First-principles data

According to B3LYP-D4/C-PCM with 12 explicit outer waters, aqueous [Cu(C9H6NO)(H2O)] (T-shaped, singlet, ligand bound by 1 phenolic O and 1 ring N; ligand, in any protonation state: 8-hydroxyquinolinate) has an average Cu–N(ring) bond length of 1.936 Å, an average of the Cu–O(Ar) bond lengths of 2.288 Å, a d_avg(Cu–OH₂) of 1.940 Å, a number of hydrogen bonds accepted from the solute by outer-shell water molecules of 2 and a count of accepted hydrogen bonds from outer-sphere water of 4.